First-principles data

When Li$_{Ga}$–Zn$_{Ga}$ in monoclinic Ga$_2$O$_3$ (charge 0, spin 1/2, on the Ga site with 4 O at a mean 1.84 Å and the Ga site with 4 O at a mean 1.84 Å, about C1 symmetry, nucleus: Zn with 4 O at 1.87 to 2.13 Å, part of the defect, 3.2 Å from the atom with the most spin) is calculated with DD-PBE0 on HSE06 geometries, the ⁶⁷Zn electric quadrupole coupling e²qQ/h is 36.2 MHz and the net spin within the atom's Voronoi cell is 0.000 electrons.
When an In atom (bonded to 5 O; 3.93 Å from the defect) at an O vacancy (charge 0; the missing O was bonded to 3 In and 1 Ga; nearest metals Ga at 1.6 Å, In at 2.0 Å, In at 2.6 Å, In at 2.6 Å and In at 3.6 Å) in amorphous In-Ga-Zn oxide (In:Ga:Zn = 3:2:1) is calculated with LAK on r²SCAN geometries (remark: such values missed their lab check, which had only other elements; a learned potential made the glass), the ¹¹⁵In quadrupolar coupling constant C_Q is -273 MHz.